Simulation summary

orthorhombic Pt4Pd3 (#71), (010)-oriented surface, d_slab = 3.9 Å | HISS | electron work function 5.47 eV
trigonal Fe7Co2 (#164), (0001)-oriented surface, d_slab = 14.6 Å | hybrid DFT (HSE06) (remark: doubtful: the cells may be in different spin or electronic states, so their differences needn't come from the stated change) | electron work function 3.61 eV
Rh2ZnGe (Fm-3m), (110) surface, 4.2 Å film | r2SCAN+D3(BJ)-ATM | electron work function 4.78 eV
orthorhombic MoRhP (#62), (010)-oriented surface, d_slab = 3.9 Å | DFT-PBEsol | electron work function 4.51 eV